Simulation summary

FeCoPd<sub>4</sub>Ni<sub>10</sub> in C2/m, monoclinic, ε_[010] = -0.5%, uniaxial by EAM (force field) => volume per atom 12 Å³/atom